A neutral Sc-on-Zn antisite (next to 8 Sc, 3 Si and 3 Zn) in Sc4Zn3Si (R-3m) (32-atom cell) was studied in DFT-r2SCAN, where its density of states within about 0.4 eV of the Fermi energy equals 0.763 states/eV per atom.

Within r²SCAN+SOC, a neutral Zn antisite on the Pd site (next to 8 Pd and 4 Zn) in Pd8Zn2As (palladium zinc arsenide) (Immm) (calculated in a cell of 33 atoms) is found to have a density of states within about 0.4 eV of the Fermi energy of 0.373 states/eV per atom.

The neutral N interstitial in Mg2Sc6C (magnesium scandium carbide) (Fm-3m) (calculated in a cell of 36 atoms) was studied in DFT-HSE06 (remark: doubtful: the average over energy may be far from the value at the Fermi level itself, and can even change the other way), where its density of states within about 0.4 eV of the Fermi energy equals 0.628 states/eV per atom.

Within LAK, a neutral Au vacancy in intermetallic Au2Sn3 (P6_3/mmc) (calculated in a cell of 40 atoms) is found to have a density of states within about 0.4 eV of the Fermi energy of 0.381 states/eV per atom.